Simulation summary

crystal	symmetry	method	result
LiScAlBiO<sub>6</sub>	R3	r2SCAN	lowest Γ-point phonon frequency excluding acoustic modes (imaginary reported as negative) 172.9 cm⁻¹; mean high-frequency relative permittivity 4.597; static refractive index n(0) averaged over directions 2.144
Hf4AlPC2	P-6m2	PBEsol	lowest Γ-point phonon frequency excluding acoustic modes (imaginary reported as negative) 69.91 cm⁻¹